DFT-PBEsol gives NbCo7 (Fm-3m) a density of electronic states g(E) within roughly 0.2 eV on either side of the Fermi level of 1.124 states/eV per atom, an electron spin polarization in an energy window around EF of -47.53 % and a highest spin magnetic moment among all atomic sites of 1.781 μ_B.
DFT (LDA) gives NbRh₃B (Pm3̄m) a density of electronic states g(E) within roughly 0.2 eV on either side of the Fermi level of 1.326 states/eV per atom.
vdW-DF-cx gives Ba6MgAg (I4/mmm) a density of electronic states g(E) within roughly 0.2 eV on either side of the Fermi level of 1.295 states/eV per atom.
DFT-HSE06 predicts that LiHf₂Cl₆ (P3̄1m) (at 0.5 GPa) has a density of electronic states g(E) within roughly 0.2 eV on either side of the Fermi level of 0.557 states/eV per atom.
DFT-r2SCAN gives VNb₂WSi₄ (Pmmm) (at 12 GPa) a density of electronic states g(E) within roughly 0.2 eV on either side of the Fermi level of 0.525 states/eV per atom.
DFT-PBEsol gives Cd₄S₃ (R3̄m) a density of electronic states g(E) within roughly 0.2 eV on either side of the Fermi level of 0.166 states/eV per atom.
SCAN predicts that ordered ScTe₀.₇₅Se₀.₂₅ (Cmmm) (+2.4% uniaxial strain along [100]) has a density of electronic states g(E) within roughly 0.2 eV on either side of the Fermi level of 0.611 states/eV per atom.
BEEF-vdW gives CoIn₆ (P4/mmm) (+2% uniaxial strain along [100], other dimensions held) a density of electronic states g(E) within roughly 0.2 eV on either side of the Fermi level of 0.635 states/eV per atom.
OFR2 gives 4H-elemental silver (P6₃/mmc) a density of electronic states g(E) within roughly 0.2 eV on either side of the Fermi level of 0.271 states/eV per atom and a ⟨vF⟩ of 13.81 10⁵ m/s.
DFT (LDA) gives hexagonal zirconium monoxide (P6̄2m) (+1.5% biaxial strain in the (0001) plane, other dimensions held) a density of electronic states g(E) within roughly 0.2 eV on either side of the Fermi level of 0.076 states/eV per atom.
DFT-r2SCAN predicts that Si₂CGe (Pmc2₁) (-0.5% biaxial strain in the (100) plane) has a density of electronic states g(E) within roughly 0.2 eV on either side of the Fermi level of 0.057 states/eV per atom, an elastic strain energy of 0.779 meV/atom and an average in-plane normal stress (+ tensile, − compressive) of -1.641 GPa.
DFT (LDA) predicts that MnV₅Cr₂ (I4/mmm) (on the lattice of TiV5Cr2) has a density of electronic states g(E) within roughly 0.2 eV on either side of the Fermi level of 1.174 states/eV per atom and a highest spin magnetic moment among all atomic sites of 0.000 μ_B.
DFT-r2SCAN predicts that Cu₂Ge (P4/nmm) has a density of electronic states g(E) within roughly 0.2 eV on either side of the Fermi level of 0.330 states/eV per atom and a total-energy difference E − E_Fm3̄m of -72.10 meV/atom.
DFT-HSE06 gives PbSn₂ZnSe₄ (P2/m) a density of electronic states g(E) within roughly 0.2 eV on either side of the Fermi level of 0.038 states/eV per atom.
LDA (VWN) gives Nb₂MoRu₄Ag (P4/mmm) a density of electronic states g(E) within roughly 0.2 eV on either side of the Fermi level of 0.822 states/eV per atom.
DFT-PBEsol gives Mn₅V₃ (Cmmm) (remark: doubtful) a density of electronic states g(E) within roughly 0.2 eV on either side of the Fermi level of 0.929 states/eV per atom.